{"compound": "Mn4FeRu3Ni4Al4", "space_group": "P-43m", "system": "constrained to the Mn4FeRu3Ni4Ga4 lattice", "method": "BEEF-vdW", "calculated band gap [eV]": 0.0}
{"compound": "zinc-blende MgSe", "space_group": "F-43m", "system": "+3% biaxial strain in the (001) plane", "method": "DSH", "calculated band gap [eV]": 4.3, "experiment": "unstrained MgSe (zinc blende, F-43m): band gap 4.05 eV (300 K)"}
{"compound": "Mg2PbZnTe4", "space_group": "Pm", "method": "evGW0@r²SCAN", "calculated band gap [eV]": 1.4}
{"compound": "C18H16O4S2", "space_group": "P2_1/c", "method": "r²SCAN+D4", "calculated band gap [eV]": 2.9}
{"compound": "Ca2Al2Te5", "space_group": "P-3m1", "method": "HSE12s", "calculated band gap [eV]": 1.1}
{"compound": "VClBr3", "space_group": "Pmn21", "system": "at 1.5 GPa", "method": "DFT (LDA)", "calculated band gap [eV]": 0.0}
{"compound": "MnCu2NiTe4", "space_group": "P-42m", "method": "PBEsol+DMFT", "calculated band gap [eV]": 0.0}
{"compound": "Lu4Sb2BiAs", "space_group": "R3m", "system": "R3m configuration, 20% heteroatomic pairs", "method": "DFT (PBEsol)", "calculated band gap [eV]": 0.0}
{"compound": "Mg2KAlTe4", "space_group": "I-42m", "method": "evGW0@PBEsol", "calculated band gap [eV]": 3.1}
{"compound": "Ga2SiSe", "space_group": "Aem2", "method": "hybrid DFT (HSE06)", "calculated band gap [eV]": 0.9}
{"compound": "GeTe2", "space_group": "Pa-3", "method": "hybrid DFT (HSE06)", "calculated band gap [eV]": 0.0, "experiment": "GeTe2 (phase not stated): optical gap 0.81 eV (film, annealed at 120 °C, partly crystallised, Tauc plot)"}
{"compound": "CoPd3", "space_group": "Pmmn", "system": "spins up-down-up-down", "method": "AM05", "calculated band gap [eV]": 0.0}